Simulation summary

Compound  Case  Method  Remark  Shortest non-bonded adsorbate Cl to surface Si distance [Å]
Si(nPr)Cl3 adsorbed on amorphous SiO2 with 4.1 F per nm²  molecular adsorbate, areal density 0.69 nm⁻²  r²SCAN+rVV10  one small patch, and a learned potential made the glass; the surface is metastable, as it has a lower form  3.61